[r²SCAN] LaCu in Pnma, temperature: 1100, phases: melt: ρ_liq (1100 K, AIMD) = 6.41 g/cm³, AIMD mean self-diffusion coefficient of the liquid at 1100 K = 1.2 10⁻⁵ cm²/s, AIMD DOS at E_F of the melt at 1100 K = 0.93 per eV and atom